Calculations on Cd$_4$S$_2$SeTe [R3m, rhombohedral] with DFT-LDA yield a calculated bandgap energy of 0.0 eV.